ScSbSe2Te, free-standing 2D crystal by HSE12s (remark: doubtful) → E_vac − E_CBM 3.6 eV